{"compound": "β-trisilicon tetranitride", "system": "carbon dopant on a silicon site (C_Si), total magnetization (μB): 0 for q = 0, 1 for q = -1", "method": "HSE06 hybrid DFT", "remark": "one charge is never the lowest (negative U); such energies were too low in their lab check", "optical ionization energy (vertical) for electron detrapping from charge -1 [eV]": 3.15, "vertical optical emission energy, defect to valence band, charge -1 before capture [eV]": 2.62}
{"compound": "monoclinic zirconium oxide", "system": "technetium dopant on a zirconium site (Tc_Zr), total spin moment of 2 μB in the -3 charge state and 1 μB in the -4 charge state, with a metastable structure in the -4 charge state", "method": "HISS", "remark": "one charge is never the lowest (negative U); the spin is unsure; a lower electronic state was found; one charge would lose its carrier to a band; such values missed their lab check", "optical ionization energy (vertical) for electron detrapping from charge -4 [eV]": 1.36}